Compound & System & Method & Remark & Result \\
\hline
GaN (P63mc) with Ge on 6.25% of the N sites (2.7×10²¹ cm⁻³) & periodic array of neutral dopants, at the undoped r2SCAN lattice, no spin-orbit coupling & HSE06 on r²SCAN geometries & not checked against measurements; the valence band edge is ill-defined & theoretical mean energy of the second-lowest majority-spin impurity band in the gap (above the valence band edge) 0.93 eV; theoretical bottom of the second-lowest majority-spin impurity band in the gap (above the valence band edge) 0.67 eV; theoretical top of the second-lowest majority-spin impurity band in the gap (above the valence band edge) 2.07 eV; filling of the second-lowest majority-spin impurity band in the gap 94 %; share on Ge of the second-lowest majority-spin impurity band in the gap 32 %; weight of the second-lowest majority-spin in-gap impurity band on the atoms neighboring Ge 26 % \\
P63mc 4H-SiC with 2.78% In occupancy of the C sublattice (1.3×10²¹ cm⁻³) & charge-neutral periodic doping, hexagonal site bonded to 4 silicon atoms, cell fixed to the undoped r2SCAN lattice, dopant site symmetry 3m, no spin-orbit interaction & r2SCAN & not checked against measurements; another form is close in energy, and other methods may prefer it & theoretical mean energy of the second-lowest majority-spin impurity band in the gap (above the valence band edge) 1.40 eV; theoretical bottom of the second-lowest majority-spin impurity band in the gap (above the valence band edge) 1.21 eV; theoretical top of the second-lowest majority-spin impurity band in the gap (above the valence band edge) 2.06 eV; filling of the second-lowest majority-spin impurity band in the gap 97 %; share on In of the second-lowest majority-spin impurity band in the gap 31 %; weight of the second-lowest majority-spin in-gap impurity band on the atoms neighboring In 25 % \\
P63mc 4H-SiC with 2.78% Al occupancy of the C sublattice (1.3×10²¹ cm⁻³) & periodic supercell, dopant charge state q = 0, k site next to 4 Si, undoped r2SCAN cell parameters, site point group 3m, SOC not included & r2SCAN & not checked against measurements; another form is close in energy, and other methods may prefer it & theoretical mean energy of the second-lowest majority-spin impurity band in the gap (above the valence band edge) 1.22 eV; theoretical bottom of the second-lowest majority-spin impurity band in the gap (above the valence band edge) 0.95 eV; theoretical top of the second-lowest majority-spin impurity band in the gap (above the valence band edge) 1.51 eV; filling of the second-lowest majority-spin impurity band in the gap 100 %; share on Al of the second-lowest majority-spin impurity band in the gap 20 %; weight of the second-lowest majority-spin in-gap impurity band on the atoms neighboring Al 30 % \\
P63mc 4H-SiC with 2.78% Ga occupancy of the C sublattice (1.3×10²¹ cm⁻³) & charge-neutral periodic doping, hexagonal site bonded to 4 silicon atoms, cell fixed to the undoped r2SCAN lattice, dopant site symmetry 3m, no spin-orbit interaction & LAK on r²SCAN geometries & not checked against measurements; another form is close in energy, and other methods may prefer it; the valence band edge is ill-defined & theoretical mean energy of the second-lowest majority-spin impurity band in the gap (above the valence band edge) 0.77 eV; theoretical bottom of the second-lowest majority-spin impurity band in the gap (above the valence band edge) 0.65 eV; theoretical top of the second-lowest majority-spin impurity band in the gap (above the valence band edge) 1.29 eV; filling of the second-lowest majority-spin impurity band in the gap 100 %; share on Ga of the second-lowest majority-spin impurity band in the gap 30 %; weight of the second-lowest majority-spin in-gap impurity band on the atoms neighboring Ga 25 % \\